Computed values

* ordered Ga₀.₇₅Al₀.₂₅Sb₀.₅As₀.₅ [#42]: TM computed band gap 0.30 eV